crystal; symmetry; method; cell length a [Å]; unit cell dimension c [Å]; density ρ [g/cm³]; ⟨dNN⟩ [Å]
Ba2Ca2As2O; I4/mmm, no. 139; r²SCAN; 4.719; 16.99; 4.570; 2.737